KCaBiCl6 [P-31c]
functional: HSEsol
energy of formation: -1.83 eV per atom

FeP4 [C222_1, orthorhombic]
functional: r²SCAN+rVV10
energy of formation: -0.35 eV per atom

In6IrO12 [R-3]
functional: r2SCAN meta-GGA
energy of formation: -1.59 eV per atom

Tl2Cu2GeSe4 [Ibam, orthorhombic]
functional: r²SCAN+rVV10
energy of formation: -0.35 eV per atom

BaPt3Cu2 [P6/mmm, hexagonal]
functional: r2SCAN meta-GGA
energy of formation: -0.56 eV per atom

LiSnSe2 [R-3m, rhombohedral]
functional: HSE06 hybrid DFT
energy of formation: -0.72 eV per atom

NbGaGe [Fdd2, orthorhombic]
functional: r2SCAN meta-GGA
energy of formation: -0.34 eV per atom

SrNdMgTaO6 [Pc]
functional: r2SCAN meta-GGA
energy of formation: -3.39 eV per atom

AgNb4S8 [R3m]
functional: r²SCAN+rVV10
energy of formation: -1.14 eV per atom

HeLu2Hf2O7 [Fd-3m]
functional: r2SCAN meta-GGA
energy of formation: -3.31 eV per atom

VNiB [Cmcm, orthorhombic]
functional: r2SCAN meta-GGA
energy of formation: -0.58 eV per atom

Sb4Te3 [R-3m]
functional: r²SCAN+rVV10
energy of formation: -0.09 eV per atom

Ca3P2 [C2/m, monoclinic]
functional: r²SCAN+rVV10
energy of formation: -1.33 eV per atom
observed: Ca3P2 (phase not stated): formation enthalpy -506 kJ/mol, or -1.05 eV/atom (single crystal, 298 K)

Rb2AlF5 [P4/mmm]
functional: r2SCAN meta-GGA
energy of formation: -3.52 eV per atom

Ca3La2Ag3TiF18 [P1, triclinic]
functional: PBE0
energy of formation: -3.41 eV per atom

LiMo3O8 [C2/m, monoclinic]
functional: r2SCAN meta-GGA
energy of formation: -2.09 eV per atom

Hf2SnSb3 [P-4m2]
functional: r²SCAN+rVV10
energy of formation: -0.44 eV per atom

ZrAuAl2 [P4/mmm]
functional: r2SCAN meta-GGA
energy of formation: -0.60 eV per atom

ZrPtGe [Pnma]
functional: r2SCAN meta-GGA
energy of formation: -1.06 eV per atom

LiSrAs [Pnma, orthorhombic]
functional: r2SCAN meta-GGA
energy of formation: -1.21 eV per atom

NaAlPo2 [I4/mcm, tetragonal]
functional: r²SCAN+rVV10
energy of formation: -0.58 eV per atom

full-Heusler LiRhGa2
functional: r²SCAN+rVV10
energy of formation: -0.57 eV per atom

ScAl2Ge [P4/mmm, tetragonal]
functional: r²SCAN+rVV10
energy of formation: -0.42 eV per atom

In2SnTe [Cmcm]
functional: r²SCAN+rVV10
energy of formation: -0.07 eV per atom